Cu [Fm3̄m], cleavage fracture on a (100) plane decorated with Pd_Cu substitutional defects, 3.92 Pd per nm² or 1 per 4 primitive cells of the plane, neutral cell, cut between atomic planes 1.79 Å apart by RPBE on rescaled r²SCAN geometries (remark: not checked against measurements) → change in the rigid work of separation per Pd atom (from the pure crystal's) 0.00 eV, peak traction (in rigid separation, estimated at r2SCAN's peak opening) 18.6 GPa, relative change in the peak traction (from the pure crystal's, estimated at r2SCAN's peak opening) 2.0 %